Simulation summary

[r2SCAN meta-GGA] Si (Fd-3m) with In on 3.12% of the Si sites (1.5×10²¹ cm⁻³), periodic array of neutral dopants, at the undoped r2SCAN lattice, site symmetry -43m (remark: not checked against measurements): mean nearest-neighbor distance of In = 2.521 Å, displacement of In from the lattice site = 0.00 Å, mean nearest-neighbor distance of the replaced atom in the undoped host = 2.357 Å